DFT results

CdSiCl6 [No. 148] was studied in SevenNet-0+D3(BJ) (machine-learned potential), where its elastic stiffness constant C44 equals 11.14 GPa, its ν (Hill average) equals 0.303, its isotropic aggregate VP equals 3.778 km s⁻¹, its S-wave velocity of the polycrystalline material equals 2.008 km s⁻¹ and its Debye temperature from elastic constants equals 237.1 K.
Ag2CuAl [P4/mmm] was studied in PET-OMat-S (machine-learned potential), where its elastic stiffness constant C44 equals 52.31 GPa, its ν (Hill average) equals 0.381, its isotropic aggregate VP equals 4.045 km s⁻¹, its S-wave velocity of the polycrystalline material equals 1.775 km s⁻¹ and its Debye temperature from elastic constants equals 238.9 K.
Within SevenNet-l3i5 (machine-learned potential), Y2NiPtGa4Al8 [I4/mmm] is found to have an elastic stiffness constant C44 of 25.63 GPa, a ν (Hill average) of 0.370, an isotropic aggregate VP of 5.022 km s⁻¹, a S-wave velocity of the polycrystalline material of 2.279 km s⁻¹ and a Debye temperature from elastic constants of 291.6 K.
Hf4Ta4MnFe7 [P-43m] was studied in GGA-PBEsol, where its elastic stiffness constant C44 equals 63.52 GPa, its maximum site-projected spin moment equals 0.670 μ_B, its ν (Hill average) equals 0.341, its isotropic aggregate VP equals 4.809 km s⁻¹, its S-wave velocity of the polycrystalline material equals 2.363 km s⁻¹ and its Debye temperature from elastic constants equals 325.4 K.
MnCrP2 [No. 194] was studied in PET-OMat-S (machine-learned potential), where its elastic stiffness constant C44 equals 174.3 GPa, its ν (Hill average) equals 0.256, its isotropic aggregate VP equals 6.944 km s⁻¹, its S-wave velocity of the polycrystalline material equals 3.978 km s⁻¹ and its Debye temperature from elastic constants equals 569.1 K.
tetragonal BaO2 [I4/mmm] was studied in PET-OMat-S (machine-learned potential), where its elastic stiffness constant C44 equals 25.65 GPa, its ν (Hill average) equals 0.281, its isotropic aggregate VP equals 4.523 km s⁻¹, its S-wave velocity of the polycrystalline material equals 2.495 km s⁻¹ and its Debye temperature from elastic constants equals 320.2 K.
Within PET-OMat-S (machine-learned potential), LaMnC2 [No. 76] is found to have an elastic stiffness constant C44 of 55.92 GPa, a ν (Hill average) of 0.314, an isotropic aggregate VP of 5.806 km s⁻¹, a S-wave velocity of the polycrystalline material of 3.022 km s⁻¹ and a Debye temperature from elastic constants of 416.3 K.
Ti4N3 [No. 166] was studied in GFN1-xTB (tight binding), where its elastic stiffness constant C44 equals 90.92 GPa, its ν (Hill average) equals 0.309, its isotropic aggregate VP equals 8.057 km s⁻¹, its S-wave velocity of the polycrystalline material equals 4.239 km s⁻¹ and its Debye temperature from elastic constants equals 646.7 K.
Within r²SCAN, Mn13CoIr2 [P4/mmm] (remark: doubtful: it relaxed to a cell whose proportions differ from the given one's by over 8%) is found to have an elastic stiffness constant C44 of 84.55 GPa and a maximum site-projected spin moment of 3.954 μ_B.
Mn6Ga2C [No. 225] was studied in PET-OMat-S (machine-learned potential), where its elastic stiffness constant C44 equals 103.3 GPa, its ν (Hill average) equals 0.204, its isotropic aggregate VP equals 4.899 km s⁻¹, its S-wave velocity of the polycrystalline material equals 2.987 km s⁻¹ and its Debye temperature from elastic constants equals 436.2 K.
selenium trioxide [No. 167] was studied in r²SCAN, where its elastic stiffness constant C44 equals 217.8 GPa, its ν (Hill average) equals 0.120, its isotropic aggregate VP equals 7.827 km s⁻¹, its S-wave velocity of the polycrystalline material equals 5.143 km s⁻¹ and its Debye temperature from elastic constants equals 790.5 K.
Within SevenNet-l3i5+D3(BJ) (machine-learned potential), MgAg2F12 [No. 115] (remark: doubtful: it relaxed to a cell whose proportions differ from the given one's by over 8%) is found to have an elastic stiffness constant C44 of 1.32 GPa and a ν (Hill average) of 0.364.